crystal & symmetry & case & theory & remark & result \\
\hline
hexagonal magnesium monosulfide & No. 186 & substitutional P impurity at the S site (P$_{\mathrm{S}}$) (site 2 of 3), sublattice concentration 1/24 & DFT (r2SCAN) & - & net spin magnetisation per cell 1 Bohr magnetons; largest on-site spin moment 0.328 Bohr magnetons \\
wurtzite gallium monoarsenide & No. 186 & substitutional Hf impurity at the Ga site (Hf$_{\mathrm{Ga}}$), 4.17% Hf substitution & hybrid DFT (HSE06) & doubtful & net spin magnetisation per cell 0.500 Bohr magnetons; largest on-site spin moment 0.141 Bohr magnetons \\
α-PbO2-type calcium dichloride & - & substitutional Na impurity at the Ca site (Na$_{\mathrm{Ca}}$), sublattice concentration 1/8 & DFT-PBEsol & - & net spin magnetisation per cell 0.925 Bohr magnetons; largest on-site spin moment 0.103 Bohr magnetons \\
Ba4HfO6 & R-3c & La substituting for Ba (6-fold site), 1 in 16 & hybrid DFT (HSE06) & doubtful & net spin magnetisation per cell 1 Bohr magnetons \\
monoclinic SrCuMnSe$_3$ & No. 11 & neutral Sr-site vacancy (V$_{\mathrm{Sr}}$), 24 atoms/cell & hybrid DFT (HSE06) & - & net spin magnetisation per cell 14.02 Bohr magnetons; largest on-site spin moment 4.280 Bohr magnetons \\
orthorhombic Ba$_3$ZrTi$_2$O$_9$ & No. 38 & neutral native Zr interstitial (Zr$_{\mathrm{i}}$), 30 atoms/cell & DFT (r2SCAN) & doubtful: the moment doesn't fit the electron count, so bands are partly filled on this k-mesh & net spin magnetisation per cell 1.877 Bohr magnetons; largest on-site spin moment 0.418 Bohr magnetons \\
monoclinic AgNCO & No. 11 & substitutional Sb impurity at the Ag site (Sb$_{\mathrm{Ag}}$), sublattice concentration 1/8 & r2SCAN+D3(BJ)-ATM & - & net spin magnetisation per cell 2 Bohr magnetons; largest on-site spin moment 0.479 Bohr magnetons \\
sphalerite (zinc monosulfide) & - & substitutional As impurity at the Zn site (As$_{\mathrm{Zn}}$), sublattice concentration 1/27 & DFT-PBEsol & doubtful: the moment doesn't fit the electron count, so bands are partly filled on this k-mesh & net spin magnetisation per cell 0.750 Bohr magnetons; largest on-site spin moment 0.229 Bohr magnetons \\
ε-indium(II) selenide & No. 187 & substitutional Zn impurity at the In site (Zn$_{\mathrm{In}}$) (site 2 of 2), sublattice concentration 1/16 & DFT (LDA) & doubtful & net spin magnetisation per cell 0.000 Bohr magnetons; largest on-site spin moment 0.000 Bohr magnetons \\
triclinic TeSe$_3$O & No. 1 & substitutional I impurity at the Se site (I$_{\mathrm{Se}}$) (site 4 of 6), sublattice concentration 1/18 & TM & - & net spin magnetisation per cell 1 Bohr magnetons; largest on-site spin moment 0.279 Bohr magnetons \\
tetragonal bismuth oxyselenide & No. 139 & substitutional Be impurity at the Bi site (Be$_{\mathrm{Bi}}$), sublattice concentration 1/10 & DFT (LDA) & doubtful & net spin magnetisation per cell 0.006 Bohr magnetons; largest on-site spin moment 0.000 Bohr magnetons \\
orthorhombic Fr$_5$AuBr$_4$ & No. 69 & substitutional S impurity at the Br site (S$_{\mathrm{Br}}$) (site 2 of 2), sublattice concentration 1/12 & hybrid DFT (HSE06) & - & net spin magnetisation per cell 1 Bohr magnetons \\
beta-dialuminium titanium pentaoxide & - & substitutional Cr impurity at the Al site (Cr$_{\mathrm{Al}}$), 8.33% Cr substitution & DFT (r2SCAN) & - & net spin magnetisation per cell 3 Bohr magnetons; largest on-site spin moment 2.470 Bohr magnetons \\
α-PbO2-type titanium(IV) oxide & - & substitutional In impurity at the Ti site (In$_{\mathrm{Ti}}$), sublattice concentration 1/16 & DFT-PBEsol & doubtful & net spin magnetisation per cell 0.410 Bohr magnetons; largest on-site spin moment 0.022 Bohr magnetons \\
fergusonite LuNbO4 & C2/c & Mn substituting for Nb, 12.5% Mn & DFT (r2SCAN) & - & net spin magnetisation per cell 2 Bohr magnetons; largest on-site spin moment 1.619 Bohr magnetons \\
tetragonal calcium wolframate & No. 88 & substitutional Mn impurity at the Ca site (Mn$_{\mathrm{Ca}}$), 25% Mn substitution & DFT-PBEsol & - & net spin magnetisation per cell 5 Bohr magnetons; largest on-site spin moment 4.440 Bohr magnetons \\